Within DFT (PBEsol), the Sr-Pt-Bi compound Sr6PtBi2 (P-62m) (remark: without LO-TO splitting) is found to have a highest phonon wavenumber at q = 0 (without LO–TO splitting) of 151 1/cm. A sheet of Re2SSe3 (P-1) (2 layers) was studied in DFT-LDA, where its E_vac − E_VBM equals 5.50 eV. The (100) surface of CdHg2STe2 (Cmc21) (13.3 Å film) was studied in HSE06 hybrid DFT, where its surface energy γ equals 0.10 J m⁻². Within r2SCAN meta-GGA, Pr2BiO2 (praseodymium bismuth oxide) (I4/mmm) is found to have a density of states N(E) averaged over approximately E_F ± 0.2 eV of 0.654 states/eV per atom, a near-E_F spin polarization of 76.92 % and a maximum atom-resolved spin moment of 1.835 μ_B.